Calculated properties

[the study of adsorption in HSE06 (starting from r2SCAN's structures)] AlSiCN (11-20) (space group P3m1): adsorption energy of H by HSE06 = -0.69 eV
[r2SCAN] Ba6Ni5O15 (01-12) (space group R32): adsorption energy of NH3 by r2SCAN = -0.74 eV
[r2SCAN+rVV10] Ca2WO5 (101) (space group Pnma) (remark: the crystal distorts in a learned potential): semilocal ionisation energy = 6.12 eV, semilocal electron affinity = 2.91 eV
[r2SCAN] SrMgCu10 (010) (space group Pmmm): surface energy = 1.29 J/m²
[r2SCAN] NiOsSb4 (space group P2/m): calculated band gap = 0.00 eV
[HSE06] Cu2GaBSe4 (space group I-4): calculated least direct gap = 2.12 eV, density = 5.57 g/cm³, energy above competing phases = 9 meV/atom
[r2SCAN] YRhIn2 (space group Cmcm): net moment = 0.00 μB per atom
[r2SCAN+rVV10] AgHg7In32Se24 (space group P1): volume = 28.1 Å³ per atom